Calculations on C hopping along O-Si⁴⁺-O at a Si(001)/SiO2 interface, model A (around 31: Si-O-Si 161° and 148°) at +4.5% strain with DFT-HSE06 yield a site energy difference (final site minus initial site) of -0.444 eV and a migration barrier of 2.26 eV. Calculations on the insertion reaction of SiF(NH$_{2}$) with the H$_{3}$Ge–NH$_{2}$ σ bond with ωB97M-V (PySCF, def2-TZVPD, basis: jun-cc-pV(T+d)Z) yield an E$_{bind}$ of the complex of 39.69 kJ/mol, a ΔE‡_ins of 20.17 kJ/mol and a reaction energy ΔE of -202.27 kJ/mol. Calculations on the Si jump along O-Si⁴⁺-O around site 1 of Si(110)/SiO$_{2}$ interface model B (Si-O-Si bond angles of 123° and 124°) with PET-MAD (a learned potential) yield a form. energy w.r.t. the atom in c-Si of 4.05 eV and a site energy difference (final site minus initial site) of -0.0929 eV. Calculations on the Si$_{0.5}$Ge$_{0.5}$/amorphous Ti$_{0.33}$(Si,Ge)0.67 interface (sample 4) with Se in place of Si at site 1 of layer 4 (neighboring atoms: 1 Ge and 3 Si) with PET-MAD (a learned potential, unrelaxed) yield a segregation energy relative to the bulk of -0.017 eV.